Computed values

Calculations on ZnAl2O4 spinel (-1.6% equibiaxial strain in (001)) with PBE yield a calculated density of 4.522 g/cm^3, an avg. NN distance rNN of 1.922 Å, a shortest Zn–neighbor distance in the first coordination shell of 1.964 Å, a longest Zn–X distance (X = first-shell neighbor) of 1.964 Å and an out-of-plane strain ε⊥ for the (001) orientation of 1.718 %. In experiments on unstrained ZnAl2O4 (gahnite, Fd-3m), the density is 4.55 g/cm³.
With rev-vdW-DF2, we obtain for Al4P3 [R-3m] a calculated density of 2.797 g/cm^3, an avg. NN distance rNN of 2.489 Å, a lattice parameter a of 3.600 Å, a unit-cell edge length c of 31.87 Å and an average distance from the Al site to its first coordination shell of 2.521 Å.
Calculations on ordered SnS1.5Se0.5 [P3m1] with PBE+D3(BJ) yield a calculated density of 4.908 g/cm^3, an avg. NN distance rNN of 2.612 Å, a lattice parameter a of 3.711 Å, a unit-cell edge length c of 11.71 Å and an average Sn-site bond length (6 nearest neighbors) of 2.620 Å.
With PBE, we obtain for KNbSe3 [R3m] a calculated density of 4.359 g/cm^3, an avg. NN distance rNN of 2.648 Å, a lattice parameter a of 7.266 Å, a unit-cell edge length c of 9.221 Å and an average distance from the Se site to its first coordination shell of 2.402 Å.
With rVV10, we obtain for TiPtSe4 [P2/m] a calculated density of 6.845 g/cm^3, an avg. NN distance rNN of 2.583 Å, a lattice parameter a of 5.850 Å, a unit cell dimension b of 3.716 Å, a unit-cell edge length c of 6.238 Å and a conventional unit cell angle β of 91.19 degrees.
Calculations on IrIn6Si2O8 [Fm-3m] (-2.4% equibiaxial strain in (001)) with PBE yield a calculated density of 6.900 g/cm^3, an avg. NN distance rNN of 1.981 Å, a shortest In–neighbor distance in the first coordination shell of 2.369 Å, a longest In–X distance (X = first-shell neighbor) of 2.553 Å and an out-of-plane strain ε⊥ for the (001) orientation of 3.124 %.
With PBE, we obtain for V2S5 [Pbam] (1.5 GPa) a calculated density of 2.817 g/cm^3, an avg. NN distance rNN of 2.148 Å and a closest interatomic contact involving vanadium of 2.092 Å. Measurements on V2S5 (phase not stated) at ambient pressure find a density of 3 g/cm³ (specific gravity).
With LDA, we obtain for Ga3Al3AsSb5 [P3m1] a calculated density of 4.926 g/cm^3, an avg. NN distance rNN of 2.587 Å, a lattice parameter a of 4.263 Å, a unit-cell edge length c of 20.86 Å and an average As-site bond length (4 nearest neighbors) of 2.531 Å.
With PBEsol, we obtain for Zn2Bi [P6_3/mmc] a calculated density of 8.980 g/cm^3, an avg. NN distance rNN of 2.834 Å, a lattice parameter a of 5.059 Å, a unit-cell edge length c of 5.668 Å and an average distance from the Zn site to its first coordination shell of 3.141 Å.
With PBEsol, we obtain for AlB2-type TaB2 [P6/mmm] a calculated density of 12.42 g/cm^3, an avg. NN distance rNN of 1.995 Å, a lattice parameter a of 3.085 Å, a unit-cell edge length c of 3.286 Å and an average Ta-site bond length (12 nearest neighbors) of 2.423 Å. When it is measured, the density is 12.54 g/cm³ (hexagonal, theoretical density) and a = 3.078, c = 3.265 Å (AlB2 type).
With PBE+D3(BJ), we obtain for Bi3Ta3Te4Se2 [P3m1] a calculated density of 9.330 g/cm^3, an avg. NN distance rNN of 2.919 Å, a lattice parameter a of 4.574 Å, a unit-cell edge length c of 18.05 Å and an average Ta-site bond length (6 nearest neighbors) of 2.803 Å.
Calculations on Au2BiGaO4 [P-3m1] with r²SCAN yield a calculated density of 10.37 g/cm^3, an avg. NN distance rNN of 2.090 Å, a lattice parameter a of 3.261 Å, a unit-cell edge length c of 12.81 Å and an average Au-site bond length (2 nearest neighbors) of 2.052 Å.
With PBEsol, we obtain for GaAlNSb [R3m] a calculated density of 5.222 g/cm^3, an avg. NN distance rNN of 2.117 Å, a lattice parameter a of 3.594 Å, a unit-cell edge length c of 19.83 Å and an average N-site bond length (4 nearest neighbors) of 2.058 Å.
Calculations on AlB3N2Sb2 [P3m1] (at 1 GPa) with PBE yield a calculated density of 5.282 g/cm^3, an avg. NN distance rNN of 1.870 Å and an average distance from the Sb site to its first coordination shell of 2.478 Å.
Calculations on ZrWTe8 [P422] with PBE yield a calculated density of 7.012 g/cm^3, an avg. NN distance rNN of 2.874 Å, a lattice parameter a of 6.608 Å, a unit-cell edge length c of 7.029 Å and an average Zr-site bond length (8 nearest neighbors) of 2.980 Å.
With PBEsol, we obtain for Fe13Pt3 [P4/mmm] a calculated density of 11.16 g/cm^3, an avg. NN distance rNN of 2.485 Å, a lattice parameter a of 5.776 Å, a unit-cell edge length c of 5.850 Å and an average Pt-site bond length (8 nearest neighbors) of 2.530 Å.
Calculations on Sr2BiTaO6 [Pmm2] with rev-vdW-DF2 yield a calculated density of 6.521 g/cm^3, an avg. NN distance rNN of 2.103 Å, a lattice parameter a of 3.985 Å, a unit cell dimension b of 7.762 Å, a unit-cell edge length c of 5.444 Å and an average Sr-site bond length (6 nearest neighbors) of 2.697 Å.
With PBEsol, we obtain for InAlP2 [P-4m2] a calculated density of 3.717 g/cm^3, an avg. NN distance rNN of 2.420 Å, a lattice parameter a of 4.007 Å, a unit-cell edge length c of 5.668 Å and an average In-site bond length (4 nearest neighbors) of 2.528 Å.
With PBE, we obtain for ordered Mg0.25Zn0.75S [Amm2] a calculated density of 3.457 g/cm^3, an avg. NN distance rNN of 2.371 Å, a lattice parameter a of 3.896 Å, a unit cell dimension b of 7.795 Å, a unit-cell edge length c of 11.03 Å and an average Zn-site bond length (4 nearest neighbors) of 2.372 Å.
With PBEsol, we obtain for ordered Hf0.5Zr0.5O2 [Cmmm] a calculated density of 7.335 g/cm^3, an avg. NN distance rNN of 2.089 Å, a lattice parameter a of 6.837 Å, a unit cell dimension b of 6.854 Å, a unit-cell edge length c of 3.224 Å and a closest interatomic contact involving zirconium of 2.091 Å.
Calculations on BeCuO2 [I-42d] with PBEsol yield a calculated density of 4.985 g/cm^3, an avg. NN distance rNN of 1.721 Å, a lattice parameter a of 4.288 Å, a unit-cell edge length c of 7.576 Å and an average Cu-site bond length (4 nearest neighbors) of 1.960 Å.
Calculations on WReS2Te2 [P-6m2] with rev-vdW-DF2 yield a calculated density of 8.819 g/cm^3, an avg. NN distance rNN of 2.570 Å, a lattice parameter a of 3.403 Å, a unit-cell edge length c of 12.94 Å and an average Re-site bond length (6 nearest neighbors) of 2.423 Å.
With PBEsol, we obtain for LaYAl2O6 [I-42m] a calculated density of 6.021 g/cm^3, an avg. NN distance rNN of 1.993 Å, a lattice parameter a of 5.257 Å, a unit-cell edge length c of 7.538 Å and an average Y-site bond length (4 nearest neighbors) of 2.328 Å.
With r²SCAN, we obtain for SiC [I2_12_12_1] a calculated density of 3.031 g/cm^3, an avg. NN distance rNN of 1.802 Å, a lattice parameter a of 4.378 Å, a unit cell dimension b of 4.476 Å, a unit-cell edge length c of 8.967 Å and an average C-site bond length (4 nearest neighbors) of 1.802 Å. When SiC (phase not stated) is measured, the density is 3.2 g/cm³ (fibre).